First-principles data

According to DFT (PBEsol), rhenium on the aluminum site (4-fold site) in θ-Al2O3 [C2/m] (doped with 4.17% rhenium) has a net spin moment of the cell of 2 μB and a largest spin moment on one atom of 1.025 μB.
At the sX-LDA level, SrPb3Zr4Se12 [Pm] (remark: doubtful: it includes the strain energy of another functional's geometry) shows an energy of mixing from SrZrSe3 and PbZrSe3 in the Pnma structure of 9.087 meV/atom.
According to DFT (r2SCAN), the (100) face of ZrNiSi [Imm2] (slab thickness = 9.8 Å) has a mean distance to the nearest neighbour of 2.427 Å, a distance between the film's outermost nuclei of 8.029 Å and a shortest distance between two atoms of 2.257 Å.
According to DFT (r2SCAN), neutral antisite germanium on the manganese sublattice in wurtzite-stannite Cu2MnGeS4 (supercell of 32 atoms) has a mean outward shift of the defect site's first shell of neighbours of 0.147 Å and a largest shift of a host atom of 0.284 Å.
According to DFT (r2SCAN), the (100) face of NaBeP [P4/nmm] (slab thickness = 7.5 Å) has an electron affinity of 2.12 eV.
At the BEEF-vdW level, a neutral Mg-on-Cd antisite (site 1 of 3) in MgCd6ZnS8 [P-42m] (32-atom cell, from the pure elements) shows a formation energy of -1.65 eV.
At the r2SCAN+rVV10+SOC level, antimony on the germanium site (site 3 of 5) in SnGe11 [P31m] (1 out of 66) (remark: doubtful: it includes the strain energy of another functional's geometry) shows a substitution energy of 0.64 eV.
At the r2SCAN-L level, the neutral nitrogen interstitial in TiMoAl6 [P4/mmm] (supercell of 32 atoms) shows a density of states within about 0.4 eV of the Fermi level of 0.331 states/eV per atom.
According to hybrid DFT (HSE06), neutral antisite beryllium on the zinc sublattice in Be2ZnTe3 [Cc] (supercell of 36 atoms) has a calculated widest gap near the Fermi level of 2.784 eV and a calculated gap between filled and empty levels of 2.784 eV.
At the DFT (r2SCAN) level, the neutral gallium vacancy (site 4 of 6) in InGa6As3Sb4 [Imm2] (supercell of 28 atoms) shows a mean outward shift of the defect site's first shell of neighbours of -0.080 Å and a largest shift of a host atom of 0.176 Å.
At the DFT (r2SCAN) level, C3Sn3Si2 [Cm] shows a formation energy of 0.56 eV per atom.
At the vdW-DF-cx level, the neutral nitrogen vacancy (5-fold site) in Hf3Zr3TaN8 [R-3m] (30-atom supercell, referenced to the pure elements) (remark: doubtful: it includes the strain energy of another functional's geometry) shows a formation energy of 3.91 eV.
According to DFT (LDA), YMnAu4 [P4/mmm] has a density of states within about 0.2 eV of the Fermi level of 0.354 states/eV per atom, a spin polarisation near the Fermi level of -8.73 % and a largest spin moment on one atom of 3.952 μB.
According to DFT (r2SCAN), gold on the nickel site (site 5 of 5) in Co2Pd7Ni5 [P3m1] (doped with 20% gold) has a density of states within about 0.4 eV of the Fermi level of 0.981 states/eV per atom, a spin polarisation near the Fermi level of -61.57 %, a net spin moment of the cell of 9.551 μB and a largest spin moment on one atom of 2.215 μB.
According to hybrid DFT (HSE06), Hg substituting for Zn (site 2 of 7) in MgZn7S4Se4 [P1] (1 in 14) has a calculated widest gap near the Fermi level of 2.477 eV and a calculated gap between filled and empty levels of 2.477 eV.
According to hybrid DFT (HSE06), ZrNbPd12Sb2 [I4/mmm] has a volume of 15.8 Å³ per atom.